Formula & Space group & Case & Functional & Average DOS within approximately ±0.2 eV of the Fermi level [states/eV per atom] & DOS spin polarization near E$_F$ [%] & Strain energy [meV/atom] & Average in-plane stress (tensile positive) [GPa] \\
\hline
CoSbO4 & I-4m2 & -1.6% biaxial strain in the (100) plane & PBEsol & 0.354 & -54.05 & 6.344 & -5.474 \\